Q: What does r2SCAN meta-GGA give for a (010)-oriented surface of TiSc$_{5}$N$_{6}$ in C2/m, No. 12 (Sc$_{2}$N$_{2}$ termination above ScTiN$_{2}$)?
A: The outer atoms move out from slab middle (N) is -0.10 Å and the outer atoms move out from slab middle (Sc) is -0.11 Å.

Q: What does r²SCAN+rVV10 with HSE06 band edges give for the H interstitial ($\mathrm{H_{i}}$) in ScAgP$_{2}$Se$_{6}$ in P$\bar{3}$1c, No. 163 (in the growth limit that most favours this defect)?
A: The formation energy with Fermi level in mid gap is 1.41 eV.